Computed values

| Crystal | System | Theory | Minimum Cr–Se interatomic distance in charge state +1 [angstrom] | Displacement of Cr from the lattice site in charge state +1 [angstrom] | Minimum Cr–Se interatomic distance in charge state 0 [angstrom] | Displacement of Cr from the lattice site in charge state 0 [angstrom] | Minimum Cr–Se interatomic distance in charge state -1 [angstrom] | Displacement of Cr from the lattice site in charge state -1 [angstrom] |
|---|---|---|---|---|---|---|---|---|
| α-diarsenic triselenide | Cr incorporated on the As sublattice, Wyckoff position 4e, coordinated by 3 Se at 2.42 Å on average | DD-RSH-CAM | 2.43 | 0.76 | 2.43 | 0.42 | 2.55 | 0.36 |